crystal & symmetry & system & functional & remark & result \\
\hline
K4GaBr5 & I4 & +2% biaxial strain in the (001) plane & WC & - & calculated bandgap energy 3.34 eV \\
Pd4AgAu3 & R-3m & - & r2SCAN+rVV10 & doubtful: it includes the strain energy of another functional's geometry & ΔH_f -0.09 eV/atom \\
In4AuPd2 & C2/m, monoclinic & shear strain of +1.5% between the [010] and [001] directions & HSE06 hybrid DFT & - & D(E) averaged from about 0.2 eV below to about 0.2 eV above E_F 0.344 states/eV per atom; E_strained − E_unstrained 0.621 meV/atom; shear stress τ 0.569 GPa \\
Ga2CaSe4 & P-42m, tetragonal & - & HSE06 hybrid DFT & - & calculated E_g^dir 2.135 eV \\
TiZr2VN4 & Cmmm, orthorhombic & - & MACE-MPA-0 (machine-learned potential) & without LO-TO splitting & highest-frequency Γ mode without LO–TO splitting 602 1/cm \\
ScTiMn4 & F-43m & -3% biaxial strain in the (111) plane, other dimensions held & mBEEF & doubtful & net spin moment 0.44 μB/atom \\
La2Cd2Sb2N & I4/mmm, tetragonal & - & HSE06 hybrid DFT & - & mean atomic volume 25.7 Å^3/atom \\
1T-VSe2 & P-3m1 & +0.8% biaxial strain in the (0001) plane & SCAN & - & D(E) averaged from about 0.2 eV below to about 0.2 eV above E_F 0.521 states/eV per atom; average Fermi velocity 1.847 10⁵ m/s; spin polarization near the Fermi level 84.57 %; largest single-site spin moment (m_max) 1.363 μB \\
GaAlY6C2 & Fm-3m, cubic & - & HSE06 hybrid DFT & - & calculated bandgap energy 0.00 eV \\
Zr3Nb3N4 & R32 & on the lattice of Zr3Mo3N4 & DFT (PBEsol) & - & electron-phonon resistivity at 300 K 65.6 μΩ-cm \\
Be2Zn3Se4Te & R3m & -2% biaxial strain in the (11-20) plane & HSE06 hybrid DFT & - & ε_zz (z normal to the (11-20) plane) 1.421 % \\
ZnAg2SiTe4 & I-42m, tetragonal & - & PET-OMat-S (machine-learned potential) & - & compression modulus 40 GPa \\
Hg4Pb2Se3S3 & P1, triclinic & - & evGW0@r2SCAN & - & calculated E_g^dir 2.136 eV \\
RhAlMo2 & Cmmm, orthorhombic & - & PET-OMat-S (machine-learned potential) & without LO-TO splitting & highest-frequency Γ mode without LO–TO splitting 341 1/cm \\
Al2CO & P-4m2, tetragonal & - & MACE-MPA-0 (machine-learned potential) & - & wavenumber of the lowest-lying optical phonon at the Brillouin zone centre (negative if imaginary) 282.1 1/cm \\
IrCoV2La & Cmcm, orthorhombic & lattice fixed to that of LaTi2CoIr & r2SCAN meta-GGA & - & wavenumber of the lowest-lying optical phonon at the Brillouin zone centre (negative if imaginary) 96.29 1/cm \\